| Formula | System | Method | Remark | Initial-state part of the C 1s shift (relative to C bonded to 3 H and C in gaseous NEt3, after adding the adsorbate-free surface's work function) [eV] |
|---|---|---|---|---|
| clean Cu(111) | C atom (in a molecule with no bond to the surface; bonded to 3 H and C; one of 3 alike) of intact adsorbed NEt3, coverage 1.14 × 10¹⁴ cm⁻² | r2SCAN ΔSCF on r2SCAN+rVV10 geometries | not checked against measurements | 1.27 |